Compound & Symmetry & Case & Functional & Remark & Result \\
\hline
Ti$_{7}$InN$_{2}$ & Fm$\bar{3}$m & - & r²SCAN & - & density 5.463 g/cm³; mean distance to the nearest neighbour 2.259 Å; lattice constant a 8.345 Å; mean distance from the In site to its 12 nearest neighbours 2.950 Å \\
Pb$_{5}$SnS$_{2}$Te$_{4}$ & Pm & ε$_{biax}$ = -2.4% in the (100) plane & PET-OMAD-S (machine-learned potential) & without LO-TO splitting & highest zone-center phonon 181 cm⁻¹ \\
Sc$_{3}$AlO & Pmmm & constrained to the Sc$_{3}$InO lattice & HSE & - & computed band gap 0.00 eV \\
InGa$_{5}$ScP$_{7}$ & R3m & - & r²SCAN & - & lowest optical phonon at the zone centre (negative if imaginary) 26.02 cm⁻¹ \\
InAl$_{2}$As$_{2}$Sb & Pm & - & GGA-PBEsol & - & lowest optical phonon at the zone centre (negative if imaginary) 26.15 cm⁻¹ \\
BaCa3Ge8 & R32 & - & HSE & - & formation energy -0.40 eV per atom \\
AuAlSe$_{2}$ & Pccm & - & vdW-DF3-opt1 & - & computed band gap 1.33 eV \\
Al2PSb & Pmc21 & at 6 GPa & GGA-PBEsol & without LO-TO splitting & highest zone-center phonon 469 cm⁻¹ \\